[PBEsol] Si4 Ti1 W1 (space group F222), (001) biaxial strain, ε∥ = +1.6%, ε⊥ = 0: DOS near EF (about ±0.2 eV) = 0.342 states/eV per atom, strain-induced change in total energy = 7.978 meV/atom, average in-plane stress (tensile positive) = 5.955 GPa
[WC] Ag2 Ni1 Sn1 (space group F-43m), -0.5% uniaxial deformation along [001]: DOS near EF (about ±0.2 eV) = 0.442 states/eV per atom, avg. Fermi velocity vF = 7.567 10⁵ m/s, strain-induced change in total energy = 0.050 meV/atom, uniaxial stress σ (positive in tension) = -0.132 GPa
[r2SCAN] Ag1 In1 (space group P-6m2): DOS near EF (about ±0.2 eV) = 0.276 states/eV per atom, avg. Fermi velocity vF = 11.77 10⁵ m/s
[r2SCAN] Nb1 Si4 Ta1 Zr2 (space group P2/m), -1% (100) biaxial strain: DOS near EF (about ±0.2 eV) = 0.547 states/eV per atom, strain-induced change in total energy = 1.650 meV/atom, average in-plane stress (tensile positive) = -1.502 GPa
[PBEsol] C2 Mo1 V1 (space group R-3m), P = 9 GPa: DOS near EF (about ±0.2 eV) = 0.534 states/eV per atom, avg. Fermi velocity vF = 5.303 10⁵ m/s
[PBEsol] Se1 Ti1 (space group P63/mmc), +2.4% (0001) biaxial strain: DOS near EF (about ±0.2 eV) = 0.712 states/eV per atom, avg. Fermi velocity vF = 2.546 10⁵ m/s, strain-induced change in total energy = 10.73 meV/atom, average in-plane stress (tensile positive) = 4.015 GPa
[PBE] Nb1 S4 W1, two-dimensional structure, in-plane strain: +2.4%, biaxial: DOS near EF (about ±0.2 eV) = 0.416 states/eV per atom, strain-induced change in total energy = 15.45 meV/atom, mean normal membrane stress (tension positive) = 3.425 N/m
[PBE] S4 Ti1 V1 (space group P-3m1): DOS near EF (about ±0.2 eV) = 0.361 states/eV per atom, spin polarization near the Fermi level = 8.21 %, largest local spin magnetic moment μ_spin = 0.916 Bohr magnetons
[PBEsol] PdNi3Si4 (space group Pm), +2.4% uniaxial strain along [001]: DOS near EF (about ±0.2 eV) = 0.311 states/eV per atom, strain-induced change in total energy = 2.632 meV/atom, uniaxial stress σ (positive in tension) = 3.193 GPa
[rev-vdW-DF2] Ga2NP (space group P3m1): DOS near EF (about ±0.2 eV) = 0.088 states/eV per atom
[PBEsol] As1 Bi2 In2 Lu1 (space group P-6m2), P = 1 GPa: DOS near EF (about ±0.2 eV) = 0.064 states/eV per atom
[PBEsol] Te (space group Pm-3m): DOS near EF (about ±0.2 eV) = 0.574 states/eV per atom, avg. Fermi velocity vF = 15.51 10⁵ m/s
[RPBE] MnSnO3 (space group R3c), at 2.5 GPa (remark: doubtful): DOS near EF (about ±0.2 eV) = 0.076 states/eV per atom, spin polarization near the Fermi level = 78.69 %
[PBEsol] Co5 Ru1 (space group C2/m), -3% (100) biaxial strain: DOS near EF (about ±0.2 eV) = 1.529 states/eV per atom, spin polarization near the Fermi level = -17.59 %, largest local spin magnetic moment μ_spin = 1.442 Bohr magnetons, average in-plane stress (tensile positive) = -18.71 GPa
[LDA] MnP-type NiGe: DOS near EF (about ±0.2 eV) = 0.267 states/eV per atom
[PBE] Co7 Mn1 (space group Cmm2), +2% uniaxial deformation along [100]: DOS near EF (about ±0.2 eV) = 1.214 states/eV per atom, spin polarization near the Fermi level = -30.25 %, largest local spin magnetic moment μ_spin = 2.692 Bohr magnetons, strain-induced change in total energy = 2.791 meV/atom, uniaxial stress σ (positive in tension) = 3.567 GPa
[r2SCAN] YGa2 (space group P6/mmm), -3% uniaxial strain along [0001]: DOS near EF (about ±0.2 eV) = 0.379 states/eV per atom, avg. Fermi velocity vF = 6.739 10⁵ m/s
[r2SCAN] Se1 Sn1 Te1, two-dimensional structure, in the unit cell of ZrSeTe: DOS near EF (about ±0.2 eV) = 0.255 states/eV per atom
[PBE] Pd (space group Fm-3m): DOS near EF (about ±0.2 eV) = 2.242 states/eV per atom, avg. Fermi velocity vF = 2.753 10⁵ m/s, Drude plasma energy ħω_p averaged over directions = 7.040 eV, directionally averaged resistivity–mean free path product = 4.331 10⁻¹⁶ Ω m² [experiment: plasma energy 6.5 eV (crystalline, Drude range up to 0.16 eV, damping 0.16 eV, optical)]
[PBE] ordered Hf0.5Ti0.5C (space group Pmmn): DOS near EF (about ±0.2 eV) = 0.149 states/eV per atom
[PBEsol] Mo1 Se4 Ti1, two-dimensional structure: DOS near EF (about ±0.2 eV) = 0.595 states/eV per atom
[PBE] Pb1 Se6 Sn2 Sr1 (space group P4/mmm), in the unit cell of BaPbSn2Se6: DOS near EF (about ±0.2 eV) = 0.436 states/eV per atom
[LDA+SOC] Hf1 N2 V1 (space group P-6m2), in the unit cell of HfTaN2: DOS near EF (about ±0.2 eV) = 0.472 states/eV per atom, avg. Fermi velocity vF = 2.900 10⁵ m/s
[revTPSS] CaIn2Si2 (space group P4mm), +3% biaxial strain in the (001) plane, other dimensions held (remark: doubtful): DOS near EF (about ±0.2 eV) = 0.190 states/eV per atom
[PBEsol] Ir2Cu (space group I4/mcm): DOS near EF (about ±0.2 eV) = 1.417 states/eV per atom, Drude plasma energy ħω_p averaged over directions = 3.969 eV, unscreened plasma energy in the basal plane = 2.748 eV, intraband plasma frequency ωp (E ∥ c) = 5.670 eV, directionally averaged resistivity–mean free path product = 8.296 10⁻¹⁶ Ω m², basal-plane resistivity scaling figure of merit (ρ0λ) = 12.49 10⁻¹⁶ Ω m²
[r2SCAN] Co1 Cu1 (space group I41/amd): DOS near EF (about ±0.2 eV) = 0.700 states/eV per atom, avg. Fermi velocity vF = 3.628 10⁵ m/s, spin polarization near the Fermi level = -62.08 %, largest local spin magnetic moment μ_spin = 1.950 Bohr magnetons
[RPBE] CaF2-type CoSi2, (001) biaxial strain, ε∥ = +2%, ε⊥ = 0: DOS near EF (about ±0.2 eV) = 0.390 states/eV per atom, avg. Fermi velocity vF = 6.781 10⁵ m/s, strain-induced change in total energy = 11.21 meV/atom, average in-plane stress (tensile positive) = 6.474 GPa
[r2SCAN] Bi1 In3 (space group Fm-3m), in the unit cell of Li3Bi (remark: doubtful): DOS near EF (about ±0.2 eV) = 0.485 states/eV per atom, avg. Fermi velocity vF = 11.52 10⁵ m/s
[LDA] ordered Hf0.5Zr0.5C (space group P4/mmm), -4.5% uniaxial deformation along [100]: DOS near EF (about ±0.2 eV) = 0.139 states/eV per atom, strain-induced change in total energy = 36.55 meV/atom, uniaxial stress σ (positive in tension) = -21.15 GPa
[PBE] C1 N1 V1 W1 (space group Pmm2), in the unit cell of TaWCN: DOS near EF (about ±0.2 eV) = 0.160 states/eV per atom, avg. Fermi velocity vF = 2.841 10⁵ m/s
[PBE] Al6 Nb1 V1 (space group C2/m), P = 8 GPa (remark: doubtful): DOS near EF (about ±0.2 eV) = 0.153 states/eV per atom
[PBEsol] C40 TaSi2 (space group P6422): DOS near EF (about ±0.2 eV) = 0.366 states/eV per atom